DFT results

## Ca2Ga7Ge (space group P-4m2)
DFT (r2SCAN) results
remark: elastically unstable
calculated density: 5.27 g/cc

## K<sub>2</sub>CrCl<sub>5</sub>·H<sub>2</sub>O (space group Pnma)
r2SCAN+U results
bulk modulus B: 17 GPa

## CrTiV<sub>2</sub>O<sub>6</sub> (space group R3)
r2SCAN+U results
highest spin moment in any atom-centred sphere: 2.39 Bohr magnetons

## K<sub>3</sub>U<sub>4</sub>O<sub>12</sub> (space group R-3m)
r2SCAN+U results
DOS effective mass m<sub>d</sub>* of the conduction band: 25 m_0
effective DOS N<sub>c</sub> (T = 300 K): 3.2e+21 per cm³
separation between the lowest conduction band and the next one of the same spin: 0.04 eV
hole density-of-states effective mass: 48 m_0
N<sub>V</sub> (300 K): 8.4e+21 per cm³
valence-band separation E<sub>v1</sub> − E<sub>v2</sub> within the VBM spin channel: 0.00 eV

## Pd<sub>8</sub>Cu<sub>2</sub>Ge (space group C2/m)
DFT (r2SCAN) results
imaginary part of the interband dielectric function at 3 eV: 11
imaginary part of the interband dielectric function at 5 eV: 5.6

## NaPr(SeO<sub>4</sub>)<sub>2</sub> (space group P-1)
DFT (r2SCAN) results
elastic modulus c<sub>11</sub>: 120 GPa
elastic modulus c<sub>12</sub>: 36.4 GPa
elastic modulus c<sub>13</sub>: 29.2 GPa
elastic modulus c<sub>22</sub>: 114 GPa
elastic modulus c<sub>23</sub>: 34.8 GPa
elastic modulus c<sub>33</sub>: 98.5 GPa

## LaMgCu<sub>10</sub> (space group Pmmm)
DFT (r2SCAN) results
average Bader charge of La: 1.48 e
average Bader charge of Mg: 1.59 e
average Bader charge of Cu: -0.31 e

## FeNbTe<sub>4</sub> (space group Pmn2<sub>1</sub>)
r2SCAN+rVV10 results
3d-projected electron count per Fe site in the occupied bands: 6.8
E<sub>F</sub>-referenced center of mass of the occupied Fe 3d partial DOS: -2.51 eV
4d-projected electron count per Nb site in the occupied bands: 4.3
E<sub>F</sub>-referenced center of mass of the occupied Nb 4d partial DOS: -2.61 eV
5s-projected electron count per Te site in the occupied bands: 1.8
E<sub>F</sub>-referenced center of mass of the occupied Te 5s partial DOS: -11.50 eV

## RbTaOBr<sub>4</sub> (space group C2)
r2SCAN+rVV10 results
4p-projected electron count per Br site in the occupied bands: 5.4
centre of gravity of the occupied Br 4p states with respect to the top of the valence band: -1.34 eV

## MgCoFe2Ti3(PO4)6 (space group P1)
r2SCAN+U results
average atomic basin volume of magnesium from Bader analysis: 5.5 Å^3
average atomic basin volume of cobalt from Bader analysis: 9.6 Å^3
average atomic basin volume of iron from Bader analysis: 10.7 Å^3
average atomic basin volume of titanium from Bader analysis: 7.7 Å^3
average atomic basin volume of phosphorus from Bader analysis: 2.8 Å^3
average atomic basin volume of oxygen from Bader analysis: 15.3 Å^3

## BaAg<sub>2</sub>Se<sub>2</sub> (space group Pnma)
r2SCAN+rVV10 results
electron effective mass along b: 0.15 m_0
effective electron mass in the c direction: 0.24 m_0
a-axis electron effective mass: 0.28 m_0

## Sr2Ag4Zn3In (space group P-4m2)
DFT (r2SCAN) results
elastic modulus c<sub>11</sub>: 69.9 GPa
elastic modulus c<sub>12</sub>: 42.6 GPa
elastic modulus c<sub>13</sub>: 55.5 GPa
elastic modulus c<sub>33</sub>: 75.2 GPa
elastic modulus c<sub>44</sub>: 20.3 GPa
elastic modulus c<sub>66</sub>: 14.1 GPa

## CdBeS2 (space group Pmc21)
DFT (r2SCAN) results
average atomic basin volume of cadmium from Bader analysis: 19.3 Å^3
average atomic basin volume of beryllium from Bader analysis: 2.1 Å^3
average atomic basin volume of sulfur from Bader analysis: 27.8 Å^3

## Ba<sub>4</sub>BiTe<sub>3</sub> (space group Pm-3m)
r2SCAN+rVV10 results
local magnetic moment on Bi: 0.47 Bohr magnetons

## Au<sub>6</sub>ZnGe (space group I4/mmm)
DFT (r2SCAN) results
5d-projected electron count per Au site in the occupied bands: 9.7
E<sub>F</sub>-referenced center of mass of the occupied Au 5d partial DOS: -4.50 eV
3d-projected electron count per Zn site in the occupied bands: 10
E<sub>F</sub>-referenced center of mass of the occupied Zn 3d partial DOS: -7.64 eV
4s-projected electron count per Ge site in the occupied bands: 1.8
E<sub>F</sub>-referenced center of mass of the occupied Ge 4s partial DOS: -7.91 eV

## Zr<sub>4</sub>CoP (space group P4/mcc)
DFT (r2SCAN) results
absolute value of the nuclear quadrupole coupling constant of cobalt: 8.81 MHz
position of the highest-frequency peak in the cobalt NQR spectrum: 1.89 MHz
V<sub>zz</sub>(P): 7.63 ×10²¹ V/m²
asymmetry parameter η of the P EFG tensor: 0.00

## La2Pt2Ag (space group P4/mbm)
DFT (r2SCAN) results
ratio of absorption cross-section to particle volume for a small sphere suspended in water at wavelengths of 400 to 700 nm: 18 μm²/μm³
ratio of absorption cross-section to particle volume for a small sphere suspended in water at wavelengths of 700 to 1350 nm: 6.4 μm²/μm³

## Rb<sub>3</sub>CuMn<sub>2</sub>Cl<sub>9</sub> (space group C2/m)
r2SCAN+U results
4p-projected electron count per Rb site in the occupied bands: 6.0
centre of gravity of the occupied Rb 4p states with respect to the top of the valence band: -9.32 eV
3d-projected electron count per Cu site in the occupied bands: 9.4
centre of gravity of the occupied Cu 3d states with respect to the top of the valence band: -1.93 eV
3d-projected electron count per Mn site in the occupied bands: 5.2
centre of gravity of the occupied Mn 3d states with respect to the top of the valence band: -3.11 eV

## SrIrZn2 (space group Cmcm)
DFT (r2SCAN) results
bulk modulus B: 54 GPa

## Mg6ZrSn (space group Amm2)
DFT (r2SCAN) results
heat of formation: -0.1 eV/atom

## K<sub>2</sub>CrPN<sub>4</sub> (space group I-4)
hybrid DFT (HSE06) results
theoretical band gap: 0.6 eV

## K<sub>2</sub>Er<sub>4</sub>Cu<sub>4</sub>S<sub>9</sub> (space group C2/m)
hybrid DFT (HSE06) results
remark: 4f levels left out
theoretical minimum direct energy gap: 2.07 eV

## Mg2Ni7 (space group C2/m)
r2SCAN + spin-orbit coupling results
MCA constant: 0.43 MJ/m³
MAE: 0.042 meV per magnetic atom
magnetocrystalline anisotropy field μ₀H_A: 3.4 T
magnetic hardness parameter √(K/(μ₀M_s²)): 2.35
upper limit of the energy product: 19 kJ/m³
total spin magnetisation (μ₀M_spin): 0.31 T

## Ni<sub>2</sub>IrZn<sub>3</sub> (space group P-3m1)
DFT (r2SCAN) results
unscreened Drude plasma energy: 4.70 eV
lowest of the three principal unscreened plasma energies: 4.28 eV
lowest plasmon energy: 14.45 eV
localized surface plasmon resonance quality factor −ε<sub>1</sub>/ε<sub>2</sub> at 633 nm: 0.33
total solar absorptance of an opaque surface: 38 %
daylight transmittance of a 10 nm film: 27 %